Relaxed structures from a DFT study of these cases:
- a 2-atom Fe cluster on TiN(111), with a full layer of NH in the places of the next N
- a single Fe adatom on TiN(111), with a full layer of NH in the places of the next N
- a 3-atom Fe cluster on TiN(111), with a full layer of NH in the places of the next N
- a 4-atom Fe cluster on TiN(111), with a full layer of NH in the places of the next N
- a 5-atom Fe cluster on TiN(111), with a full layer of NH in the places of the next N
- a 6-atom Fe cluster on TiN(111), with a full layer of NH in the places of the next N

They can include metastable forms and reference structures, such as a clean host or a free molecule. Learned potentials proposed many of the starting structures, and made any amorphous part.

A slab (FeH12N48O12Ti48, net moment 3.3 μB), relaxed in r2SCAN+rVV10 with the first 48 atoms held:
121
Lattice="10.3475 0 0 -5.1737 8.9612 0 0 0 28.9" pbc="T T F"
O 1.725 0 2
O 6.898 0 2
O -0.862 1.494 2
O 4.311 1.494 2
O 1.725 2.987 2
O 6.898 2.987 2
O -0.862 4.481 2
O 4.311 4.481 2
O -3.449 5.974 2
O 1.725 5.974 2
O -0.862 7.468 2
O 4.311 7.468 2
Ti 3.449 0 2.95
Ti 8.623 0 2.95
Ti 0.862 1.494 2.95
Ti 6.036 1.494 2.95
Ti -1.725 2.987 2.95
Ti 3.449 2.987 2.95
Ti 0.862 4.481 2.95
Ti 6.036 4.481 2.95
Ti -1.725 5.974 2.95
Ti 3.449 5.974 2.95
Ti -4.312 7.468 2.95
Ti 0.862 7.468 2.95
N 0 0 4.17
N 5.174 0 4.17
N 2.587 1.494 4.17
N 7.761 1.494 4.17
N 0 2.987 4.17
N 5.174 2.987 4.17
N -2.587 4.481 4.17
N 2.587 4.481 4.17
N 0 5.974 4.17
N 5.174 5.974 4.17
N -2.587 7.468 4.17
N 2.587 7.468 4.17
Ti 1.725 0 5.389
Ti 6.898 0 5.389
Ti -0.862 1.494 5.389
Ti 4.311 1.494 5.389
Ti 1.725 2.987 5.389
Ti 6.898 2.987 5.389
Ti -0.862 4.481 5.389
Ti 4.311 4.481 5.389
Ti -3.449 5.974 5.389
Ti 1.725 5.974 5.389
Ti -0.862 7.468 5.389
Ti 4.311 7.468 5.389
N 3.45 0.004 6.607
N 0.859 1.493 6.607
N 6.032 1.495 6.607
N -1.724 2.983 6.607
N 3.447 2.991 6.608
N 0.863 4.482 6.613
N 6.039 4.484 6.607
N -1.72 5.974 6.608
N 3.448 5.974 6.613
N -4.309 7.465 6.607
N 0.863 7.467 6.613
N 3.447 8.957 6.608
Ti 5.174 0 7.832
Ti 2.58 1.497 7.824
Ti 7.754 1.49 7.824
Ti 0 2.987 7.832
Ti 5.174 2.995 7.824
Ti -2.58 4.477 7.824
Ti 2.582 4.488 7.843
Ti 0.009 5.974 7.843
Ti 5.174 5.974 7.832
Ti -2.58 7.472 7.824
Ti 2.582 7.46 7.843
Ti 5.174 8.954 7.824
N 1.725 0 9.045
N 6.89 0.001 9.046
N 4.306 1.503 9.045
N 9.48 1.484 9.045
N 1.716 2.986 9.046
N 6.898 2.987 9.045
N -0.859 4.473 9.046
N 4.317 4.487 9.046
N -3.438 5.974 9.045
N -0.859 7.475 9.046
N 4.317 7.461 9.046
N 1.724 5.974 9.079
Ti 8.625 0.004 10.245
Ti 3.451 2.983 10.244
Ti -1.729 5.974 10.245
Ti 3.441 0.002 10.273
Ti 0.865 1.486 10.273
Ti 6.038 1.501 10.273
Ti 8.615 2.985 10.273
Ti 0.835 4.433 10.274
Ti 6.041 4.475 10.273
Ti 3.504 5.974 10.274
Ti -4.306 7.474 10.273
Ti 0.835 7.515 10.274
N 2.586 1.496 11.347
N 7.76 1.492 11.348
N 5.172 2.989 11.347
N -2.585 4.481 11.347
N -2.585 7.468 11.347
N 5.173 8.959 11.348
N 5.163 0.018 11.362
N -0.011 2.969 11.362
N 5.195 5.974 11.362
N 2.605 4.449 11.479
N -0.037 5.974 11.479
N 2.605 7.499 11.479
Fe 1.724 5.974 12.217
H 2.916 3.915 12.296
H -0.655 5.976 12.296
H 2.914 8.034 12.296
H 0.024 0.023 12.362
H 5.152 0.038 12.376
H 2.595 1.463 12.362
H 7.768 1.526 12.362
H -0.022 2.949 12.376
H 5.198 2.965 12.362
H 7.73 4.472 12.362
H 5.217 5.974 12.376
H -2.618 7.477 12.362

A slab (FeH12N48O12Ti48, net moment 3.3 μB), relaxed in r2SCAN+rVV10 with the first 48 atoms held:
121
Lattice="10.3475 0 0 -5.1737 8.9612 0 0 0 28.9" pbc="T T F"
O 1.725 0 2
O 6.898 0 2
O -0.862 1.494 2
O 4.311 1.494 2
O 1.725 2.987 2
O 6.898 2.987 2
O -0.862 4.481 2
O 4.311 4.481 2
O -3.449 5.974 2
O 1.725 5.974 2
O -0.862 7.468 2
O 4.311 7.468 2
Ti 3.449 0 2.95
Ti 8.623 0 2.95
Ti 0.862 1.494 2.95
Ti 6.036 1.494 2.95
Ti -1.725 2.987 2.95
Ti 3.449 2.987 2.95
Ti 0.862 4.481 2.95
Ti 6.036 4.481 2.95
Ti -1.725 5.974 2.95
Ti 3.449 5.974 2.95
Ti -4.312 7.468 2.95
Ti 0.862 7.468 2.95
N 0 0 4.17
N 5.174 0 4.17
N 2.587 1.494 4.17
N 7.761 1.494 4.17
N 0 2.987 4.17
N 5.174 2.987 4.17
N -2.587 4.481 4.17
N 2.587 4.481 4.17
N 0 5.974 4.17
N 5.174 5.974 4.17
N -2.587 7.468 4.17
N 2.587 7.468 4.17
Ti 1.725 0 5.389
Ti 6.898 0 5.389
Ti -0.862 1.494 5.389
Ti 4.311 1.494 5.389
Ti 1.725 2.987 5.389
Ti 6.898 2.987 5.389
Ti -0.862 4.481 5.389
Ti 4.311 4.481 5.389
Ti -3.449 5.974 5.389
Ti 1.725 5.974 5.389
Ti -0.862 7.468 5.389
Ti 4.311 7.468 5.389
N 3.445 0.001 6.606
N 8.619 -0.001 6.606
N 0.86 1.498 6.608
N 6.037 1.49 6.607
N -1.724 2.988 6.612
N 3.452 2.99 6.607
N 0.861 4.481 6.612
N 6.04 4.481 6.608
N -1.724 5.973 6.612
N 3.452 5.971 6.607
N -4.31 7.471 6.606
N 0.86 7.464 6.608
Ti 10.34 0.004 7.825
Ti 2.587 1.502 7.825
Ti 7.76 1.492 7.833
Ti -0.005 2.995 7.842
Ti 5.181 2.983 7.825
Ti -2.578 4.481 7.842
Ti 2.588 4.481 7.833
Ti -0.005 5.966 7.842
Ti 5.181 5.978 7.825
Ti -2.587 7.468 7.832
Ti 2.587 7.46 7.825
Ti -0.007 8.957 7.825
N 1.719 0.009 9.045
N 4.311 1.494 9.046
N 9.477 1.492 9.045
N 1.73 2.993 9.045
N 6.901 2.979 9.045
N 4.322 4.481 9.045
N -3.447 5.982 9.045
N 1.73 5.968 9.045
N -0.87 7.469 9.045
N 4.311 7.468 9.046
N 1.719 8.952 9.045
N -0.862 4.481 9.079
Ti 0.865 1.489 10.243
Ti 6.03 4.481 10.243
Ti 0.865 7.473 10.243
Ti 3.451 0.008 10.274
Ti 6.028 1.491 10.274
Ti 8.595 2.939 10.27
Ti 3.455 2.981 10.274
Ti 0.917 4.48 10.27
Ti -1.752 6.022 10.27
Ti 3.455 5.979 10.274
Ti 6.028 7.47 10.274
Ti 3.451 8.953 10.274
N -0.001 0.002 11.347
N 2.585 1.496 11.347
N 5.176 2.987 11.348
N 5.176 5.974 11.348
N 2.585 7.465 11.348
N -0.001 8.959 11.348
N 7.75 1.475 11.362
N 2.607 4.481 11.362
N -2.597 7.486 11.362
N 0.017 2.957 11.477
N 7.726 4.48 11.477
N 0.017 6.003 11.478
Fe -0.863 4.48 12.219
H 0.327 2.422 12.294
H 7.107 4.481 12.294
H 0.327 6.54 12.293
H 5.184 0.031 12.362
H 2.607 1.469 12.362
H 7.742 1.462 12.376
H 5.143 2.982 12.362
H 2.622 4.482 12.376
H 5.142 5.981 12.362
H -2.604 7.499 12.376
H 2.608 7.492 12.362
H 5.184 8.932 12.362

A slab (FeH12N48O12Ti48, net moment 3.7 μB), relaxed in r2SCAN+rVV10 with the first 48 atoms held:
121
Lattice="10.3475 0 0 -5.1737 8.9612 0 0 0 28.9" pbc="T T F"
O 1.725 0 2
O 6.898 0 2
O -0.862 1.494 2
O 4.311 1.494 2
O 1.725 2.987 2
O 6.898 2.987 2
O -0.862 4.481 2
O 4.311 4.481 2
O -3.449 5.974 2
O 1.725 5.974 2
O -0.862 7.468 2
O 4.311 7.468 2
Ti 3.449 0 2.95
Ti 8.623 0 2.95
Ti 0.862 1.494 2.95
Ti 6.036 1.494 2.95
Ti -1.725 2.987 2.95
Ti 3.449 2.987 2.95
Ti 0.862 4.481 2.95
Ti 6.036 4.481 2.95
Ti -1.725 5.974 2.95
Ti 3.449 5.974 2.95
Ti -4.312 7.468 2.95
Ti 0.862 7.468 2.95
N 0 0 4.17
N 5.174 0 4.17
N 2.587 1.494 4.17
N 7.761 1.494 4.17
N 0 2.987 4.17
N 5.174 2.987 4.17
N -2.587 4.481 4.17
N 2.587 4.481 4.17
N 0 5.974 4.17
N 5.174 5.974 4.17
N -2.587 7.468 4.17
N 2.587 7.468 4.17
Ti 1.725 0 5.389
Ti 6.898 0 5.389
Ti -0.862 1.494 5.389
Ti 4.311 1.494 5.389
Ti 1.725 2.987 5.389
Ti 6.898 2.987 5.389
Ti -0.862 4.481 5.389
Ti 4.311 4.481 5.389
Ti -3.449 5.974 5.389
Ti 1.725 5.974 5.389
Ti -0.862 7.468 5.389
Ti 4.311 7.468 5.389
N 3.453 0 6.606
N 8.627 0.007 6.605
N 0.862 1.493 6.609
N 6.037 1.494 6.606
N -1.725 2.987 6.609
N 3.444 2.987 6.609
N 0.86 4.477 6.611
N 6.034 4.484 6.606
N -1.722 5.97 6.609
N 3.445 5.974 6.609
N -4.312 7.47 6.606
N 0.865 7.464 6.609
Ti 10.344 -0.001 7.827
Ti 2.59 1.485 7.824
Ti 7.762 1.491 7.827
Ti -0.005 2.979 7.831
Ti 5.166 2.992 7.814
Ti 2.584 4.487 7.828
Ti 7.751 4.479 7.824
Ti 0.007 5.976 7.827
Ti 5.168 5.976 7.829
Ti -2.58 7.464 7.815
Ti 2.598 7.487 7.814
Ti 0.004 8.957 7.829
N 1.727 0.008 9.037
N 4.325 1.495 9.046
N 1.728 2.989 9.042
N 6.904 2.993 9.037
N -0.863 4.485 9.042
N 4.31 4.48 9.049
N -3.455 5.987 9.046
N 1.72 5.967 9.047
N -0.862 7.466 9.049
N 4.3 7.464 9.044
N 1.727 8.949 9.043
N 9.479 1.483 9.054
Ti 6.042 1.5 10.243
Ti -4.309 7.477 10.244
Ti 0.885 1.511 10.285
Ti -1.72 3.015 10.286
Ti 3.462 2.984 10.274
Ti 6.03 4.489 10.277
Ti -1.734 5.983 10.274
Ti 3.438 5.964 10.285
Ti 0.859 7.453 10.286
Ti 3.431 8.93 10.263
Ti -1.714 8.959 10.277
Ti 0.812 4.393 10.366
N 5.185 0.005 11.342
N 2.608 1.488 11.348
N 5.184 2.985 11.345
N 2.598 4.474 11.347
N 7.745 4.496 11.348
N -0.011 5.98 11.347
N 5.172 5.987 11.342
N -2.594 7.476 11.345
N 0.006 2.996 11.362
N 2.581 7.457 11.358
N -0.007 0.02 11.453
N 7.779 1.497 11.45
H 7.206 1.448 12.293
H 5.414 8.462 12.294
H 5.149 0 12.356
H 2.568 1.502 12.362
Fe -0.794 1.618 12.4
H 5.162 2.992 12.359
H 2.57 4.442 12.361
H -2.57 4.467 12.362
H -0.026 5.936 12.361
H 5.185 5.954 12.356
H -2.576 7.459 12.359
H 2.593 7.479 12.373
H -0.816 1.565 14.023

A slab (FeH12N48O12Ti48, net moment 2.7 μB), relaxed in RPBE with the first 48 atoms held:
121
Lattice="10.3475 0 0 -5.1737 8.9612 0 0 0 28.9" pbc="T T F"
O 1.725 0 2
O 6.898 0 2
O -0.862 1.494 2
O 4.311 1.494 2
O 1.725 2.987 2
O 6.898 2.987 2
O -0.862 4.481 2
O 4.311 4.481 2
O -3.449 5.974 2
O 1.725 5.974 2
O -0.862 7.468 2
O 4.311 7.468 2
Ti 3.449 0 2.95
Ti 8.623 0 2.95
Ti 0.862 1.494 2.95
Ti 6.036 1.494 2.95
Ti -1.725 2.987 2.95
Ti 3.449 2.987 2.95
Ti 0.862 4.481 2.95
Ti 6.036 4.481 2.95
Ti -1.725 5.974 2.95
Ti 3.449 5.974 2.95
Ti -4.312 7.468 2.95
Ti 0.862 7.468 2.95
N 0 0 4.17
N 5.174 0 4.17
N 2.587 1.494 4.17
N 7.761 1.494 4.17
N 0 2.987 4.17
N 5.174 2.987 4.17
N -2.587 4.481 4.17
N 2.587 4.481 4.17
N 0 5.974 4.17
N 5.174 5.974 4.17
N -2.587 7.468 4.17
N 2.587 7.468 4.17
Ti 1.725 0 5.389
Ti 6.898 0 5.389
Ti -0.862 1.494 5.389
Ti 4.311 1.494 5.389
Ti 1.725 2.987 5.389
Ti 6.898 2.987 5.389
Ti -0.862 4.481 5.389
Ti 4.311 4.481 5.389
Ti -3.449 5.974 5.389
Ti 1.725 5.974 5.389
Ti -0.862 7.468 5.389
Ti 4.311 7.468 5.389
N 8.621 0.002 6.638
N 0.86 1.497 6.641
N 6.038 1.493 6.638
N -1.723 2.989 6.646
N 3.449 2.99 6.638
N 0.86 4.481 6.646
N 6.04 4.481 6.641
N -1.723 5.972 6.646
N 3.449 5.972 6.638
N -4.309 7.469 6.638
N 0.86 7.464 6.641
N -1.727 8.96 6.638
Ti 5.171 0.003 7.876
Ti 2.59 1.495 7.877
Ti 7.76 1.492 7.882
Ti -0.003 2.993 7.901
Ti 5.173 2.984 7.876
Ti -2.581 4.481 7.901
Ti 2.589 4.481 7.882
Ti -0.003 5.969 7.901
Ti 5.173 5.978 7.876
Ti -2.588 7.47 7.882
Ti 2.59 7.466 7.877
Ti 5.171 8.959 7.877
N 1.719 0.011 9.118
N 4.312 1.494 9.117
N 9.474 1.499 9.124
N 1.726 3 9.124
N 6.909 2.98 9.124
N -0.862 4.481 9.134
N 4.323 4.481 9.118
N -3.439 5.981 9.124
N 1.726 5.962 9.124
N -0.874 7.463 9.124
N 4.311 7.468 9.117
N 1.719 8.951 9.118
Ti 0.866 1.487 10.341
Ti 6.029 4.481 10.341
Ti 0.866 7.474 10.341
Ti 3.454 0.006 10.361
Ti 6.029 1.495 10.361
Ti 3.452 2.98 10.361
Ti 8.605 2.956 10.414
Ti 0.899 4.481 10.415
Ti -1.743 6.006 10.414
Ti 3.452 5.981 10.361
Ti 6.028 7.467 10.361
Ti 3.454 8.956 10.361
N 5.174 0.004 11.464
N 2.591 1.491 11.464
N 7.75 1.474 11.485
N 5.17 2.985 11.464
N 2.609 4.481 11.485
N 5.17 5.976 11.464
N -2.598 7.487 11.485
N 2.59 7.47 11.464
N 5.174 8.957 11.464
N 0.036 2.925 11.618
N 7.689 4.481 11.618
N 0.036 6.037 11.618
Fe -0.862 4.481 12.222
H 5.174 0.036 12.484
H 7.728 1.437 12.504
H 2.618 1.476 12.484
H 0.335 2.407 12.455
H 5.143 2.969 12.484
H 2.653 4.48 12.504
H 7.09 4.481 12.454
H 5.143 5.992 12.484
H 0.334 6.555 12.455
H -2.62 7.524 12.504
H 2.618 7.485 12.484
H 5.174 8.926 12.484

A slab (Fe2H12N48O12Ti48, net moment 5.8 μB), relaxed in r2SCAN+rVV10 with the first 48 atoms held:
122
Lattice="10.3475 0 0 -5.1737 8.9612 0 0 0 28.9" pbc="T T F"
O 1.725 0 2
O 6.898 0 2
O -0.862 1.494 2
O 4.311 1.494 2
O 1.725 2.987 2
O 6.898 2.987 2
O -0.862 4.481 2
O 4.311 4.481 2
O -3.449 5.974 2
O 1.725 5.974 2
O -0.862 7.468 2
O 4.311 7.468 2
Ti 3.449 0 2.95
Ti 8.623 0 2.95
Ti 0.862 1.494 2.95
Ti 6.036 1.494 2.95
Ti -1.725 2.987 2.95
Ti 3.449 2.987 2.95
Ti 0.862 4.481 2.95
Ti 6.036 4.481 2.95
Ti -1.725 5.974 2.95
Ti 3.449 5.974 2.95
Ti -4.312 7.468 2.95
Ti 0.862 7.468 2.95
N 0 0 4.17
N 5.174 0 4.17
N 2.587 1.494 4.17
N 7.761 1.494 4.17
N 0 2.987 4.17
N 5.174 2.987 4.17
N -2.587 4.481 4.17
N 2.587 4.481 4.17
N 0 5.974 4.17
N 5.174 5.974 4.17
N -2.587 7.468 4.17
N 2.587 7.468 4.17
Ti 1.725 0 5.389
Ti 6.898 0 5.389
Ti -0.862 1.494 5.389
Ti 4.311 1.494 5.389
Ti 1.725 2.987 5.389
Ti 6.898 2.987 5.389
Ti -0.862 4.481 5.389
Ti 4.311 4.481 5.389
Ti -3.449 5.974 5.389
Ti 1.725 5.974 5.389
Ti -0.862 7.468 5.389
Ti 4.311 7.468 5.389
N 3.45 0.009 6.607
N 0.864 1.493 6.61
N 6.037 1.498 6.614
N 3.449 3.002 6.614
N 8.623 2.975 6.615
N 0.864 4.478 6.613
N 6.037 4.483 6.61
N -1.723 5.968 6.608
N 3.45 5.981 6.62
N -4.309 7.469 6.609
N 0.863 7.469 6.62
N 3.45 8.956 6.62
Ti 5.175 0.023 7.833
Ti 2.59 1.51 7.836
Ti 0.002 2.986 7.842
Ti 5.175 2.993 7.84
Ti 7.765 4.468 7.836
Ti 0.001 5.956 7.835
Ti 5.181 5.977 7.842
Ti -2.571 7.469 7.82
Ti -5.166 8.96 7.843
Ti 7.754 1.467 7.863
Ti 2.58 4.511 7.864
Ti 2.583 7.471 7.872
N 1.737 0.006 9.04
N -3.437 5.972 9.04
N -0.869 7.47 9.03
N 4.311 1.518 9.051
N 9.485 1.473 9.061
N 1.721 3.003 9.052
N 6.894 2.975 9.051
N -0.863 4.46 9.051
N 4.311 4.504 9.061
N 1.718 5.982 9.078
N 4.322 7.47 9.065
N 1.718 8.956 9.078
Ti 3.428 0.025 10.239
Ti -1.746 5.953 10.24
Ti 0.767 7.471 10.191
Ti 0.875 1.508 10.277
Ti 6.014 1.528 10.282
Ti 3.453 3.006 10.259
Ti 8.629 2.975 10.258
Ti 0.84 4.453 10.285
Ti 6.048 4.473 10.277
Ti 3.501 6.005 10.316
Ti -4.269 7.47 10.273
Ti 3.505 8.941 10.318
N -2.565 7.469 11.344
N 0.079 0.024 11.356
N 2.597 1.515 11.354
N -0.007 2.974 11.37
N 5.168 3.003 11.37
N 7.77 4.461 11.354
N 5.252 5.954 11.355
N 5.132 0.015 11.459
N 7.743 1.448 11.479
N 2.57 4.528 11.48
N -0.042 5.962 11.457
N 3.105 7.47 11.829
H 4.568 -0.001 12.315
H 2.793 4.04 12.349
H -0.602 5.981 12.316
Fe 1.685 6.237 12.25
Fe 1.684 8.704 12.258
H 0.111 0.057 12.37
H 2.573 1.475 12.368
H 7.959 1.935 12.35
H 0.004 2.98 12.385
H 5.177 2.985 12.385
H 7.744 4.492 12.369
H 5.281 5.909 12.368
H -2.595 7.464 12.359
H 3.885 7.467 12.487

A slab (Fe2H12N48O12Ti48, net moment 6.2 μB), relaxed in r2SCAN+rVV10 with the first 48 atoms held:
122
Lattice="10.3475 0 0 -5.1737 8.9612 0 0 0 28.9" pbc="T T F"
O 1.725 0 2
O 6.898 0 2
O -0.862 1.494 2
O 4.311 1.494 2
O 1.725 2.987 2
O 6.898 2.987 2
O -0.862 4.481 2
O 4.311 4.481 2
O -3.449 5.974 2
O 1.725 5.974 2
O -0.862 7.468 2
O 4.311 7.468 2
Ti 3.449 0 2.95
Ti 8.623 0 2.95
Ti 0.862 1.494 2.95
Ti 6.036 1.494 2.95
Ti -1.725 2.987 2.95
Ti 3.449 2.987 2.95
Ti 0.862 4.481 2.95
Ti 6.036 4.481 2.95
Ti -1.725 5.974 2.95
Ti 3.449 5.974 2.95
Ti -4.312 7.468 2.95
Ti 0.862 7.468 2.95
N 0 0 4.17
N 5.174 0 4.17
N 2.587 1.494 4.17
N 7.761 1.494 4.17
N 0 2.987 4.17
N 5.174 2.987 4.17
N -2.587 4.481 4.17
N 2.587 4.481 4.17
N 0 5.974 4.17
N 5.174 5.974 4.17
N -2.587 7.468 4.17
N 2.587 7.468 4.17
Ti 1.725 0 5.389
Ti 6.898 0 5.389
Ti -0.862 1.494 5.389
Ti 4.311 1.494 5.389
Ti 1.725 2.987 5.389
Ti 6.898 2.987 5.389
Ti -0.862 4.481 5.389
Ti 4.311 4.481 5.389
Ti -3.449 5.974 5.389
Ti 1.725 5.974 5.389
Ti -0.862 7.468 5.389
Ti 4.311 7.468 5.389
N 3.45 0.007 6.604
N 0.863 1.492 6.606
N 6.037 1.497 6.609
N 3.449 3 6.609
N 8.622 2.974 6.609
N 0.863 4.478 6.609
N 6.036 4.482 6.606
N -1.724 5.967 6.604
N 3.45 5.98 6.616
N -4.311 7.468 6.605
N 0.863 7.468 6.616
N 3.45 8.955 6.616
Ti 5.174 0.02 7.825
Ti 2.59 1.508 7.827
Ti 0.001 2.984 7.832
Ti 5.174 2.99 7.831
Ti 7.764 4.466 7.827
Ti 0 5.954 7.826
Ti 5.181 5.976 7.833
Ti -2.575 7.468 7.809
Ti -5.166 8.959 7.834
Ti 7.753 1.467 7.854
Ti 2.58 4.507 7.853
Ti 2.581 7.468 7.864
N 1.737 0.004 9.036
N 4.309 1.515 9.047
N 1.72 3.001 9.047
N 6.894 2.974 9.047
N -0.864 4.459 9.047
N -3.437 5.971 9.036
N -0.869 7.468 9.027
N 9.485 1.474 9.057
N 4.311 4.501 9.057
N 1.718 5.981 9.073
N 4.322 7.468 9.059
N 1.718 8.955 9.074
Ti 3.424 0.022 10.232
Ti -1.75 5.951 10.232
Ti 0.768 7.468 10.189
Ti 0.873 1.506 10.269
Ti 6.013 1.525 10.273
Ti 3.453 3.003 10.252
Ti 8.628 2.973 10.251
Ti 0.839 4.45 10.274
Ti 6.046 4.468 10.269
Ti 3.501 5.999 10.306
Ti -4.272 7.468 10.266
Ti 3.503 8.939 10.307
N 0.077 0.022 11.348
N 2.596 1.514 11.348
N 7.769 4.46 11.348
N 5.251 5.953 11.348
N -2.567 7.468 11.338
N -0.006 2.973 11.364
N 5.167 3.001 11.364
N 5.132 0.016 11.454
N 7.741 1.443 11.471
N 2.568 4.531 11.472
N -0.043 5.959 11.453
N 3.101 7.469 11.815
Fe 1.681 6.239 12.247
H 4.561 0.011 12.305
H 7.958 1.93 12.342
H 2.787 4.043 12.342
H -0.61 5.966 12.306
Fe 1.681 8.699 12.253
H 0.11 0.062 12.362
H 2.571 1.48 12.363
H 0.004 2.986 12.379
H 5.178 2.986 12.379
H 7.744 4.495 12.363
H 5.283 5.91 12.362
H -2.592 7.467 12.354
H 3.882 7.466 12.471

A slab (Fe2H12N48O12Ti48, net moment 6.9 μB), relaxed in r2SCAN+rVV10 with the first 48 atoms held:
122
Lattice="10.3475 0 0 -5.1737 8.9612 0 0 0 28.9" pbc="T T F"
O 1.725 0 2
O 6.898 0 2
O -0.862 1.494 2
O 4.311 1.494 2
O 1.725 2.987 2
O 6.898 2.987 2
O -0.862 4.481 2
O 4.311 4.481 2
O -3.449 5.974 2
O 1.725 5.974 2
O -0.862 7.468 2
O 4.311 7.468 2
Ti 3.449 0 2.95
Ti 8.623 0 2.95
Ti 0.862 1.494 2.95
Ti 6.036 1.494 2.95
Ti -1.725 2.987 2.95
Ti 3.449 2.987 2.95
Ti 0.862 4.481 2.95
Ti 6.036 4.481 2.95
Ti -1.725 5.974 2.95
Ti 3.449 5.974 2.95
Ti -4.312 7.468 2.95
Ti 0.862 7.468 2.95
N 0 0 4.17
N 5.174 0 4.17
N 2.587 1.494 4.17
N 7.761 1.494 4.17
N 0 2.987 4.17
N 5.174 2.987 4.17
N -2.587 4.481 4.17
N 2.587 4.481 4.17
N 0 5.974 4.17
N 5.174 5.974 4.17
N -2.587 7.468 4.17
N 2.587 7.468 4.17
Ti 1.725 0 5.389
Ti 6.898 0 5.389
Ti -0.862 1.494 5.389
Ti 4.311 1.494 5.389
Ti 1.725 2.987 5.389
Ti 6.898 2.987 5.389
Ti -0.862 4.481 5.389
Ti 4.311 4.481 5.389
Ti -3.449 5.974 5.389
Ti 1.725 5.974 5.389
Ti -0.862 7.468 5.389
Ti 4.311 7.468 5.389
N 3.45 0.003 6.607
N 0.86 1.493 6.607
N 6.033 1.494 6.607
N -1.724 2.985 6.607
N 3.447 2.991 6.608
N 0.863 4.481 6.61
N 6.038 4.483 6.607
N -1.72 5.974 6.608
N 3.448 5.974 6.611
N -4.309 7.466 6.607
N 0.863 7.467 6.61
N 3.447 8.958 6.608
Ti 5.172 0.003 7.831
Ti 2.582 1.494 7.824
Ti 7.756 1.492 7.824
Ti -0.002 2.984 7.831
Ti 5.175 2.992 7.824
Ti -2.584 4.477 7.824
Ti 2.582 4.489 7.839
Ti 0.009 5.974 7.839
Ti 5.177 5.974 7.831
Ti -2.584 7.471 7.824
Ti 2.582 7.46 7.839
Ti 5.175 8.957 7.824
N 1.725 0 9.049
N 6.892 0.002 9.044
N 4.306 1.503 9.048
N 9.48 1.485 9.048
N 1.718 2.985 9.044
N 6.898 2.987 9.049
N -0.861 4.474 9.044
N 4.317 4.485 9.043
N -3.439 5.974 9.048
N -0.861 7.475 9.044
N 4.317 7.463 9.044
N 1.725 5.974 9.075
Ti 8.626 0.005 10.246
Ti 3.451 2.983 10.246
Ti -1.729 5.974 10.246
Ti 3.447 0 10.282
Ti 0.864 1.492 10.282
Ti 6.037 1.496 10.282
Ti 8.62 2.987 10.282
Ti 0.845 4.451 10.269
Ti 6.037 4.479 10.282
Ti 3.484 5.974 10.268
Ti -4.31 7.47 10.282
Ti 0.845 7.498 10.268
N 2.586 1.499 11.349
N 7.76 1.488 11.349
N 5.17 2.991 11.349
N -2.582 4.482 11.349
N -2.582 7.466 11.349
N 5.17 8.958 11.349
N 5.166 0.013 11.357
N -0.007 2.975 11.357
N 2.592 4.472 11.447
N -0.01 5.974 11.447
N 5.188 5.974 11.357
N 2.592 7.476 11.447
H 2.89 3.96 12.279
H -0.602 5.976 12.279
H 2.888 7.989 12.278
H 0.015 0.023 12.364
H 2.6 1.471 12.364
H 7.773 1.518 12.364
H 0.015 3.014 12.372
H 5.189 2.966 12.364
H 7.734 4.481 12.364
Fe 1.724 5.974 12.397
H 5.144 5.975 12.371
H -2.613 7.47 12.364
H 0.016 8.936 12.371
Fe 1.726 5.97 14.635
